β-Si3N4, Si_N, charge 0, spin 1/2, on the N site with 3 Si at a mean 1.73 Å, about C3h symmetry, nucleus: N with 3 Si at 1.73 Å, 5.78 Å from the atom with the most spin, mean of 2 alike
functional: r2SCAN on HSE06 geometries
remark: this charge is never the stable one; in a test radical the isotropic part was over 25% off the all-electron value
a_iso(¹⁴N): 0.74 MHz
nitrogen-14 anisotropic hyperfine parameter (A∥ − a)/2: 0.26 MHz

gas-phase dissociative electron attachment e⁻ + SnCpMe3 → SnMe3⁻ + Cp
functional: B2GP-PLYP-D3(BJ)//ωB97X-D3(BJ)
remark: not checked against measurements
minimum energy thermochemically required for the reaction at 0 K: 1.00 eV

clean NiSi(010) (Pnma setting, b the shortest axis), C atom (bonded to 2 O and C, and to Si of the surface) of intact adsorbed CF3COOH, adsorbed at a surface density of 0.89 × 10¹⁴ per cm²
functional: RPBE ΔSCF on r2SCAN+rVV10 geometries
remark: not checked against measurements; the thin slab distorts; the surface is metastable, as it has a lower form; at best metastable, as a reacted form is lower
C 1s XPS chemical shift vs. C bonded to 2 O and C in CF3COOH vapor with the adsorbate-free substrate's work function added: -4.29 eV

amorphous Ga-Zn-O with Ga:Zn = 5:1, Ga atom (bonded to 5 O; 3.19 Å from the defect) at an O vacancy holding two H (charge +2; as one H on metal and a hydroxyl; the missing O was bonded to 2 Ga and 2 Zn; nearest metals Ga at 1.8 Å, Zn at 2.2 Å, Ga at 2.3 Å, Zn at 2.5 Å and Ga at 3.2 Å)
functional: r²SCAN
remark: not checked against measurements; a learned potential made the glass; without the cell's charged background, about 0.2 eV higher per unit of positive charge; with the core hole its sign may differ
initial-state Ga 1s core-level binding energy shift relative to the Ga average in the defect-free film: 0.26 eV
initial-state Ga 1s core-level binding energy shift relative to the same atom in the defect-free structure: 0.17 eV

the reaction RhCl(PF3)* → Rh(PF3)* + Cl* on Al/Rh-terminated RhAl(110)
functional: r2SCAN+rVV10//rev-vdW-DF2
remark: this method puts whole depositions too far uphill
energy change of the surface reaction, each species adsorbed on its own: 0.15 eV

alpha-Al2O3, N_i, minimum-energy configuration at every charge state
functional: r²SCAN
remark: not checked against measurements
(0/−) CTL above the VBM: 3.08 eV
pressure coefficient of the (0/-1) transition level relative to the valence band maximum: -6 meV/GPa
shift per unit pressure of the (0/-1) trap depth measured from the conduction band edge, EC − ET: 56 meV/GPa

reaction Ti(N(CH3)2)(Cp)* → Ti(N(CH3)2)* + (Cp)* on Si/Ti-terminated C54-TiSi2(131) (axes a < b < c)
functional: harmonic transition-state theory on rev-vdW-DF2
remark: this method missed its lab check on barriers; a much lower path may exist; the saddle is mainly another motion than the bond's breaking
log10 of the forward rate constant in s⁻¹ at 200 °C: -8.6
log10 of the forward rate constant in s⁻¹ at 300 °C: -4.6
log10 of the forward rate constant in s⁻¹ at 400 °C: -1.8
log10(k_rev/s⁻¹) at 300 °C, per site at unit coverages: 2.5

amorphous CaMgSi2O6, reaction Si-O + H2O → Si-OH + H-O of one molecule with one Si-O bond, at one 1.62 Å bond picked as typical, with the attacked Si bonded to 4 O, and the leaving O to 1 Si and 2 Ca at angles of 94° and 108° to the bond
functional: r2SCAN on r2SCAN+rVV10 geometries
remark: barely checked against measurements; a learned potential made the glass; other bonds change too; probably about 0.2 eV too low, to judge by coupled cluster on molecules; the search is unsure in glasses with a metal; the highest of 2 saddles; a higher saddle may lie on the way
energy of the activated complex relative to the free gas and the bare glass: 1.27 eV

EtOH adsorbed on bare rutile TiO2(110), coverage 0.87 per nm², intact
functional: RPBE-D3//r2SCAN+rVV10
remark: depends on the slab's thickness
adsorption energy (negative if bound): -1.19 eV

bare W(110), ordered monolayer of the thiol C2H6S (R-SH → RS* + ½ H2, R = ethyl), 4.04 molecules per nm², 2 per cell
functional: optB88-vdW on rev-vdW-DF2 geometries
remark: this kind of calculation missed its lab check; such changes were mostly too negative; noisy by about 0.05 eV
Φ_coated − Φ_uncoated: -2.04 eV

amorphous InGaZnO_x (In/Ga/Zn molar ratio 2/1/1), O atom (bonded to 2 In and 1 Ga; 2.91 Å from the defect) at interstitial H (charge -1; as H on metal; nearest metals Zn at 1.7 Å, Zn at 1.7 Å, In at 2.5 Å, Ga at 3.0 Å and Zn at 3.2 Å)
functional: r²SCAN
remark: such values missed their lab check; a learned potential made the glass; usually not the lowest form at this charge
electric quadrupole coupling constant C_Q of the O-17 nucleus: 4.08 MHz
quadrupolar asymmetry: 0.24

bare CoSi2(111), ending in a Si-Co-Si trilayer, Si atom (bonded to 2 H and 2 N, and to Co of the surface) of intact adsorbed SiH2(NEt2)2, coverage 0.91 per nm²
functional: r2SCAN ΔSCF on r2SCAN+rVV10 geometries
remark: not checked against measurements; partly dissociated, with a bond stretched by over 18%; at best metastable, as a reacted form is lower
core-level Si 2p3/2 binding-energy shift (relative to Si bonded to 2 H and 2 N in gaseous SiH2(NEt2)2, after adding the adsorbate-free surface's work function): -0.97 eV
initial-state part of the Si 2p3/2 shift (relative to Si bonded to 2 H and 2 N in gaseous SiH2(NEt2)2, after adding the adsorbate-free surface's work function): 1.63 eV
final-state (screening) part of the Si 2p3/2 shift (relative to Si bonded to 2 H and 2 N in gaseous SiH2(NEt2)2, after adding the adsorbate-free surface's work function): -2.60 eV

EtCpH* → EtCp* + H* on the Ru(10-11) surface, EtCpH: 1-ethylcyclopentadiene
functional: harmonic transition-state theory on optB88-vdW//rev-vdW-DF2
remark: the same calculation in rev-vdW-DF2 missed its lab check on barriers
log10 of the forward rate constant in s⁻¹ at 200 °C: 11.6
log10 of the forward rate constant in s⁻¹ at 300 °C: 12.0
log10 of the forward rate constant in s⁻¹ at 400 °C: 12.2
log10(k_rev/s⁻¹) at 300 °C, per site at unit coverages: 5.7
log10 γ at 300 °C, γ = reaction probability per gas-surface collision: 0.0

fluorine-modified amorphous HfO2 in which 3.3 out of 6.7 OH per nm² have been substituted by F, 1.20 nm^2 surface supercell
functional: HSE06//r2SCAN+rVV10
remark: a rebuilt layer, which a real surface needn't reach; one patch of a glass that a learned potential made
HOMO level of the slab's upper half relative to vacuum: -7.60 eV
E_CBM − E_vac for the slab's top half: -1.97 eV

amorphous Al2O3/amorphous InGaZn4O7 heterostructure, O atom (bonded to 2 Al at 1.80 to 1.88 Å and 1 Zn at 1.90 Å; 2.8 Å from the defect's centre; 0.1 Å into the amorphous InGaZn4O7 from the interface) at C on O's site with added H (charge +4; spin moment 1 μB; 1.6 Å into the amorphous InGaZn4O7 from the interface) in a stack
functional: PBEsol ΔSCF on HSE06 geometries
remark: atoms' shifts narrowly missed their lab check; one small model of the interface; the mean of any spin-split line; includes a wider rearrangement of the stack; a lower structure may be missing
O 1s core-level shift (CLS) referenced to the same atom in the defect-free cell: 0.46 eV

a single Cu adatom at a B step (with a triangular microfacet), with Al in every second site of its edge, of Cu(111)
functional: r2SCAN+rVV10
remark: this method missed its lab check on metal adatoms; the added element's arrangement is assumed
atomic adsorption energy at the ascending step edge, relative to the free atom (negative if bound): -3.848 eV